DFT results

* MoPaReU3 [P3m1, #156]: r2SCAN+rVV10 incompressibility 192 GPa
* O15Ti2V8 [C2/c, #15]: DFT-r2SCAN incompressibility 219 GPa
* Cs2HgSnTe4 [P4/nbm, #125]: r2SCAN+rVV10 incompressibility 19 GPa
* BeCaGe [P-6m2, #187]: DFT-PBEsol incompressibility 63 GPa